Calculated properties

| Compound | Symmetry | Method | Correction by diffusion Monte Carlo to the cohesive energy [eV per atom] |
|---|---|---|---|
| SiOCl2 | P-1 | diffusion Monte Carlo on cohesion (with LDA's fixed nodes, against r2SCAN+rVV10) | -0.05 |
| anti-Ruddlesden–Popper Ca4As2O | I4/mmm | diffusion Monte Carlo on cohesion (with LDA's fixed nodes, against r2SCAN+rVV10) | -0.46 |
| 3C-SiC | F-43m | diffusion Monte Carlo on cohesion (with LDA's fixed nodes, against r2SCAN+rVV10) | -0.14 |
| cubic BaZrO3 | - | diffusion Monte Carlo on cohesion (with LDA's fixed nodes, against r2SCAN) | 0.02 |